Compound, Space group, Case, Theory, Remark, Result, measured
Sc2InAl2GaN6, Pm, -, r2SCAN+D3(BJ)-ATM, doubtful, direction-averaged hole mass mh (harmonic mean) 0.594 m₀, -
Rh2In2Sn, P-3m1, -3% biaxial strain in the (0001) plane, DFT-HSE06, -, V/N 18.4 Å^3/atom, -
BaRuAs, P4/nmm, -, DFT-r2SCAN, -, volumetric mass density 5.941 g/cm³; average nearest-neighbor distance ⟨dNN⟩ 2.748 angstrom; cell parameter a 4.199 angstrom; c-axis length 9.935 angstrom; average distance from the As site to its 4 nearest neighbors 2.439 angstrom, -
Zr2NiAg intermetallic, "Fm-3m, #225", -, DFT-PBEsol, -, V/N 17.8 Å^3/atom, -
Al3VO4Cl4, Fmm2, -, rVV10, doubtful, direction-averaged hole mass mh (harmonic mean) 4.702 m₀, -
Tl3TeBr, "C2/m, #12", (100) in-plane biaxial strain of -1.5%, DFT-HSE06, -, lowest ω_opt(Γ) (< 0 if imaginary) 13.06 cm⁻¹, -
D022 VNi3, I4/mmm, "+1.6% uniaxial strain along [001], other dimensions held", BLYP, -, density of electronic states g(E) within roughly 0.2 eV on either side of the Fermi level 0.790 states/eV per atom; mean Fermi speed 2.492 10⁵ m/s; ΔE vs. the undeformed cell 2.519 meV/atom; stress along the uniaxial loading direction (positive for tension) 4.171 GPa, -
aluminum oxide Al2O3, "R-3, #148", -, DFT-r2SCAN, -, theoretical band gap 6.92 eV, Al2O3 (phase not stated): band gap = 8.8 eV
alpha-O, "C2/m, #12", -, HSE06+D3(BJ), -, V/N 21.0 Å^3/atom, -
NiAuIn intermetallic, "Imma, #74", -, OFR2, -, enthalpy of formation -0.17 eV atom⁻¹, -
SnPb4S4Se, "R-3m, #166", -, r2SCAN+rVV10+SOC, doubtful: it includes the strain energy of another functional's geometry, enthalpy of formation -0.57 eV atom⁻¹, -
ordered Cs0.5Rb1.5FeO2, "Amm2, #38", -, DFT-HSE06, -, theoretical band gap 1.11 eV, -
molybdenum hafnium carbide MoHf2C3, "P3m1, #156", -, WC, -, density of electronic states g(E) within roughly 0.2 eV on either side of the Fermi level 0.629 states/eV per atom, -
I2BrF, C2/m, -, PET-MAD-S 1.6+D3(BJ) (machine-learned potential), -, enthalpy of formation -0.66 eV atom⁻¹, -
MnPtNi4 intermetallic, "Cmmm, #65", uniaxial [100] strain of +0.75%, DFT-PBEsol, -, density of electronic states g(E) within roughly 0.2 eV on either side of the Fermi level 1.046 states/eV per atom; degree of spin polarisation around EF -32.11 %; maximum spin magnetic moment on a single atom 3.280 μ_B; ΔE vs. the undeformed cell 0.379 meV/atom; stress along the uniaxial loading direction (positive for tension) 1.390 GPa, -
ordered Ta0.75Nb0.25VAl, "Pmm2, #25", -, DFT-PBEsol, -, enthalpy of formation -0.19 eV atom⁻¹, -